DFT results

With PBEsol+DMFT, we obtain for rhombohedral Co5 Cu2 in R-3m a largest screened d-shell local moment in the paramagnetic phase of 0.838 Bohr magnetons, a maximum equal-time d-shell moment of 1.633 Bohr magnetons and a quasiparticle mass renormalization of 2.286.
Calculations on tetragonal F5 Mn1 Rb2 in P4/mmm with B3PW91 (remark: not the ground state) yield a calculated VBM–CBM gap of 3.15 eV.
Calculations on monoclinic Cu3 S3 Sb1 Te1 in Cm with PET-OMat-S (machine-learned potential) yield a mean atomic volume of 21.7 Å³ per atom.
With SevenNet-l3i5 (machine-learned potential), we obtain for a neutral O vacancy (next to 2 Ta) in K3Ta2PbO9 in P-3m1 (30-atom cell, from the pure elements) a defect formation energy of 0.67 eV.